Simulation summary

We ran DFT-r2SCAN on monoclinic TiTa2Te4 in C2/m, no. 12 and found that its field gradient Vzz (Ti) is -2.16 ×10²¹ V/m², its field gradient's asymmetry (Ti) is 0.89, its quadrupole coupling size (Ti) is 12.9 MHz, its highest NQR line (Ti) is 2.54 MHz, its field gradient Vzz (Ta) is -4.80 ×10²¹ V/m² and its field gradient's asymmetry (Ta) is 0.99.